Calculated properties

When Fe3AlInSi3 (P-1, no. 2) is calculated with HSE06, the calculated energy band gap is 0.87 eV.
When the YMnFeSi2(100) surface (I-4m2, no. 119) (3.8 Å thick layer) is calculated with r2SCAN (remark: doubtful: it includes the strain energy of another functional's geometry), the specific surface energy is 1.88 J m-2.
When BaAuO2 (C2/m, no. 12) is calculated with r2SCAN, the E_f is -1.63 eV/atom.
We ran PBEsol on the (11-20) surface of LaTiNi2Ge2 (P-3m1) (8.2 Å film) and found that its calculated energy band gap is 0.00 eV.
When Sr3MgIn2 (P4/mmm, no. 123) is calculated with r2SCAN, the unit cell dimension a is 4.128 angstrom, the c-axis lattice parameter is 12.15 angstrom, the volumetric mass density is 4.143 g/cm^3, the average nearest-neighbor distance ⟨dNN⟩ is 3.531 angstrom and the shortest interatomic contact is 3.509 angstrom.
We ran PET-OMat-S (machine-learned potential) on the (010) surface of Sr3Al2Ge2 (Immm) (9.6 Å film) and found that its specific surface energy is 0.63 J m-2.
When the (110) surface of AmP (Fm-3m) (6.0 Å film) is calculated with HSEsol, the calculated energy band gap is 0.00 eV.
When TiMnRhSn (F-43m, no. 216) is calculated with PBEsol+DMFT, the largest paramagnetic-state d-shell local moment at long times is 0.301 μB and the max. instantaneous d moment is 1.893 μB.